Calculations on a 2D sheet of TiSe2 (titanium diselenide) with PBEsol yield a lowest ω_opt(Γ) (< 0 if imaginary) of 136.3 cm-1.

Calculations on cubic Ba3SiSe (Pm-3m) with PBE yield a lowest ω_opt(Γ) (< 0 if imaginary) of -86.04 cm-1.

Calculations on InBN2 (R3m) (at 4 GPa) with PBE yield a lowest ω_opt(Γ) (< 0 if imaginary) of 146.6 cm-1.

With r2SCAN, we obtain for hexagonal Zn2InAlO5 (P6_3/mmc) (biaxial ε∥ = +1%, (0001) plane) a lowest ω_opt(Γ) (< 0 if imaginary) of 32.30 cm-1, an ε∞ (isotropic average) of 3.813, a n_avg (long-wavelength limit, mean over directions) of 1.953 and a ne − no of -0.037.

With GFN1-xTB (tight binding), we obtain for zincblende gallium arsenide (biaxial ε∥ = -1%, (110) plane) a lowest ω_opt(Γ) (< 0 if imaginary) of 214.7 cm-1.

With PBEsol, we obtain for tetragonal KMgScN2 (P-4m2) (+1.6% [001] uniaxial strain) a lowest ω_opt(Γ) (< 0 if imaginary) of 48.57 cm-1.

Calculations on cubic TiSi2 (titanium disilicide) (Fm-3m) with r2SCAN yield a lowest ω_opt(Γ) (< 0 if imaginary) of 223.6 cm-1.

With MACE-MPA-0 (machine-learned potential), we obtain for orthorhombic W3Cu2Al4 (C222) a lowest ω_opt(Γ) (< 0 if imaginary) of -99.06 cm-1.

With PET-MAD-S 1.6 (machine-learned potential), we obtain for tetragonal ordered Ge0.25Si0.75 (P-4m2) (biaxial ε∥ = +1%, (100) plane) a lowest ω_opt(Γ) (< 0 if imaginary) of 140.1 cm-1.

With PET-OMat-S+D3(BJ) (machine-learned potential), we obtain for trigonal ordered Cd0.5Hg0.5S0.5Te0.5 (P3m1) (biaxial ε∥ = -0.8%, (0001) plane) a lowest ω_opt(Γ) (< 0 if imaginary) of 14.30 cm-1.

With PBE, we obtain for L10 PdZn (P4/mmm) a lowest ω_opt(Γ) (< 0 if imaginary) of 142.6 cm-1.

Calculations on monoclinic ordered Sc0.5In0.5N (Cm) with PET-OMat-S (machine-learned potential) yield a lowest ω_opt(Γ) (< 0 if imaginary) of 104.0 cm-1.

With PBEsol, we obtain for hexagonal InScO3 (P6_3/mmc) (in the InGaO3 lattice) a lowest ω_opt(Γ) (< 0 if imaginary) of 68.05 cm-1.

With r2SCAN, we obtain for rock-salt SnSb (Fm-3m) (+1% uniaxial strain along [001], other dimensions held) a lowest ω_opt(Γ) (< 0 if imaginary) of 45.31 cm-1.

Calculations on tetragonal Sr3ZrTi2O9 (P4/mmm) with MACE-MPA-0 (machine-learned potential) yield a lowest ω_opt(Γ) (< 0 if imaginary) of -212.5 cm-1.

Calculations on rhombohedral ordered InP0.4As0.4Sb0.2 (R3m) with MACE-MPA-0+D3(BJ) (machine-learned potential) yield a lowest ω_opt(Γ) (< 0 if imaginary) of 25.27 cm-1.